Simulation summary

When the ordered Hg0.5Zn0.5Se(010) surface (Cm, monoclinic) (d_slab = 6.2 Å) is calculated with HSE06, the theoretical band gap is 2.00 eV.
When a (110) film of InP (about 10 Å thick, with Sb for the outermost P) is calculated with HISS+SOC, the electron affinity (EA) is 3.88 eV.
We ran r2SCANh on ScIn3Al4N8 (C2) and found that its theoretical largest Eg near the Fermi energy is 2.979 eV and its theoretical energy separation between the highest filled and lowest empty states is 2.979 eV.
When the cadmium telluride(010) surface (Pnma, orthorhombic) (d_slab = 9.5 Å) is calculated with sX-LDA, the ionization energy is 5.70 eV. In the lab, CdTe (F-43m) shows an ionisation energy of 5.8 eV.
When V4GaGe (P4/mmm, tetragonal) is calculated with PBEsol, the min. optical phonon freq. at Γ (imag. as negative) is 135.8 cm-1.
We ran PBEsol on Sr2Pt4NiSi3 (P-4m2, tetragonal) and found that its density of electronic states g(E) within roughly 0.4 eV on either side of the Fermi level is 0.675 states/eV per atom.
When the point defect Au_{Si} in SiN2 (Pa-3, cubic) (1 in every 8 substituted) is calculated with HSE06, the theoretical largest Eg near the Fermi energy is 2.660 eV, the total spin moment ms of the cell is 1 Bohr magnetons and the max. atomic spin moment ms is 0.344 Bohr magnetons.
We ran MS-PBEl on the point defect Pb_{Sb} in Ca5Sb3 (P6_3/mcm, hexagonal) (1 in every 12 substituted) (remark: doubtful: it includes the strain energy of another functional's geometry) and found that its substitution energy E_sub is 1.03 eV.